Calculated properties

Calculations on an In atom (neighbours O at 2.08, 2.09, 2.21 and 2.31 Å; H at 1.80 Å; nearest metal Zn at 3.15 Å; 1.8 Å from the defect) at an O vacancy holding one H (charge +1; as H on metal; the missing O was bonded to 2 In and 2 Zn; nearest metals In at 2.2 Å, Zn at 2.3 Å, Zn at 3.2 Å, In at 3.3 Å and Ga at 3.5 Å) in low-density a-InGaZnO4 (ρ = 5.24 g/cm³) with LAK on r2SCAN geometries (remark: such values missed their lab check, which had only other elements; a learned potential made the glass; includes a lasting rearrangement of the glass) yield a quadrupole coupling C_Q of ¹¹⁵In of -312 MHz and a field-gradient asymmetry η of 0.39.
Calculations on an In atom (bonded to 6 O at 2.09 to 2.30 Å) in amorphous In-Ga-Zn oxide (In:Ga:Zn = 10:1:1) (defect-free, quenched sample 3) with r²SCAN (remark: such values missed their lab check, which had only other elements; a learned potential made the glass) yield a quadrupole coupling C_Q of ¹¹⁵In of 187 MHz and a field-gradient asymmetry η of 0.86.
With LAK on r2SCAN geometries, we obtain for an In atom (bonded to 6 O at 2.10 to 2.59 Å) in In2O3 with an amorphous structure (defect-free, quenched sample 3) (remark: such values missed their lab check, which had only other elements; a learned potential made the glass) a quadrupole coupling C_Q of ¹¹⁵In of -257 MHz.
Calculations on an In atom (bonded to 5 O; 3.86 Å from the defect) at interstitial H (charge +1; as a hydroxyl; nearest metals Ga at 2.4 Å, In at 2.7 Å, Ga at 3.0 Å, Ga at 3.0 Å and In at 3.1 Å) in In-Ga-O in the amorphous phase (In:Ga at. ratio 1:1) with LAK on r2SCAN geometries (remark: such values missed their lab check, which had only other elements; a learned potential made the glass) yield a quadrupole coupling C_Q of ¹¹⁵In of -302 MHz.
With LAK on r2SCAN geometries, we obtain for an In atom (bonded to 6 O; 3.61 Å from the defect) at an O vacancy (charge +2; the missing O was bonded to 4 In; nearest metals In at 1.8 Å, In at 2.2 Å, In at 2.2 Å, In at 2.8 Å and In at 3.6 Å) in a-In–Ga–Zn–O with cation ratio In:Ga:Zn = 5:1:6 (remark: such values missed their lab check, which had only other elements; a learned potential made the glass; includes a lasting rearrangement of the glass) a quadrupole coupling C_Q of ¹¹⁵In of 250 MHz.
With HSE06 on r2SCAN geometries, we obtain for an In atom (bonded to 6 O; 3.06 Å from the defect) at interstitial H (charge -1; as H on metal; nearest metals Zn at 1.7 Å, In at 1.8 Å, In at 3.1 Å, Zn at 3.1 Å and In at 3.3 Å) in In-Zn-O in the amorphous phase (In:Zn at. ratio 1:1) (remark: such values missed their lab check, which had only other elements; a learned potential made the glass; usually not the lowest form at this charge; includes a lasting rearrangement of the glass) a quadrupole coupling C_Q of ¹¹⁵In of 197 MHz.
With r2SCAN with semicore states, we obtain for an In atom (bonded to 6 O at 2.10 to 2.50 Å) in In-Ga-O in the amorphous phase (In:Ga at. ratio 3:1) (defect-free, quenched sample 3) (remark: such values missed their lab check, which had only other elements; a learned potential made the glass) a quadrupole coupling C_Q of ¹¹⁵In of -191 MHz.
With HSE06 on r2SCAN geometries, we obtain for an In atom (bonded to 5 O; 3.06 Å from the defect) at an O vacancy holding two H (charge +2; as one H on metal and a hydroxyl; the missing O was bonded to 3 In and 1 Ga; nearest metals In at 2.2 Å, In at 2.2 Å, In at 2.3 Å, Ga at 2.4 Å and In at 3.1 Å) in amorphous In-Ga-Zn oxide (In:Ga:Zn = 4:1:1) (remark: such values missed their lab check, which had only other elements; a learned potential made the glass) a quadrupole coupling C_Q of ¹¹⁵In of 164 MHz.
With r²SCAN, we obtain for an In atom (bonded to 6 O at 2.12 to 2.44 Å) in a-In–Ga–Zn–O with cation ratio In:Ga:Zn = 5:1:3 (defect-free, quenched sample 2) (remark: such values missed their lab check, which had only other elements; a learned potential made the glass) a quadrupole coupling C_Q of ¹¹⁵In of -179 MHz and a field-gradient asymmetry η of 0.60.
Calculations on an In atom (bonded to 6 O; to 5 O without the defect; 2.70 Å from the defect) at interstitial H (charge +1; as a hydroxyl; nearest metals Ga at 2.4 Å, Zn at 2.6 Å, In at 2.7 Å, Ga at 2.8 Å and In at 2.9 Å) in a-In–Ga–Zn–O with cation ratio In:Ga:Zn = 2:2:1 with LAK on r2SCAN geometries (remark: such values missed their lab check, which had only other elements; a learned potential made the glass) yield a quadrupole coupling C_Q of ¹¹⁵In of -361 MHz.
With HSE06 on r2SCAN geometries, we obtain for an In atom (bonded to 5 O at 2.08 to 2.19 Å) (the lower in coupling of 2 such) in amorphous In-Ga-Zn oxide (In:Ga:Zn = 2:1:1) (defect-free, quenched sample 1) (remark: such values missed their lab check, which had only other elements; a learned potential made the glass) a quadrupole coupling C_Q of ¹¹⁵In of -219 MHz.
With LAK on r2SCAN geometries, we obtain for an In atom (bonded to 5 O and 1 H; to 5 O without the defect; 1.99 Å from the defect) at an O vacancy holding two H (charge +2; as one H on metal and a hydroxyl; the missing O was bonded to 3 In; nearest metals In at 1.8 Å, In at 2.5 Å, In at 2.7 Å, Zn at 3.3 Å and In at 3.5 Å) in a-In–Ga–Zn–O with cation ratio In:Ga:Zn = 3:1:1 (remark: such values missed their lab check, which had only other elements; a learned potential made the glass) a quadrupole coupling C_Q of ¹¹⁵In of 201 MHz.
With r²SCAN, we obtain for an In atom (bonded to 5 O; to 6 O without the defect; 2.53 Å from the defect) at an O vacancy holding one H (charge +1; as H on metal; the missing O was bonded to 3 In and 1 Zn; nearest metals Zn at 2.0 Å, In at 2.2 Å, In at 2.5 Å, In at 2.5 Å and In at 3.6 Å) in a-In–Ga–Zn–O with cation ratio In:Ga:Zn = 3:1:2 (remark: such values missed their lab check, which had only other elements; a learned potential made the glass) a quadrupole coupling C_Q of ¹¹⁵In of -229 MHz and a field-gradient asymmetry η of 0.59.
With LAK on r2SCAN geometries, we obtain for an In atom (bonded to 5 O; to 6 O without the defect; 3.91 Å from the defect) at an O vacancy (charge 0; the missing O was bonded to 1 In, 1 Ga and 1 Zn; nearest metals In at 1.4 Å, Zn at 1.9 Å, Zn at 2.7 Å, Ga at 3.1 Å and In at 3.4 Å) in a-In–Ga–Zn–O with cation ratio In:Ga:Zn = 4:2:3 (remark: such values missed their lab check, which had only other elements; a learned potential made the glass) a quadrupole coupling C_Q of ¹¹⁵In of -235 MHz.